Formula & Symmetry & Theory & Compression modulus [GPa] \\
\hline
paraelectric SbSI & Pnma & SCAN, Reuss's bound, as under hydrostatic pressure & 16 \\